First-principles data

RPBE gives substitutional Cu on the Ru site at the Σ7(321)[-111] symmetric tilt grain boundary in CsCl-type RuAl (segregant areal density 1.0 nm^-2) (remark: not checked against measurements) a segregation energy at the most favorable site relative to the corresponding bulk RuAl site, negative if segregating of -0.49 eV.